Simulation summary

crystal & system & method & remark & ΔBE(Ta 4f7/2) vs. the substrate peak [eV] \\
\hline
structurally distorted (100)-oriented cubic TaN with a bare surface & surface Ta atom (bonded to H and 5 N; 0.7 Å below the adsorbate-free surface's top heavy atom) beside intact adsorbed SiHMe3, adsorbed at a surface density of 0.65 × 10¹⁴ per cm² & PBEsol ΔSCF on r2SCAN+rVV10 geometries & its lab check passed, but had no case like this; the thin slab distorts; the surface is metastable, as it has a lower form; the slab is probably too thin, so it may be 0.4 eV off; at best metastable, as a reacted form is lower & -0.14 \\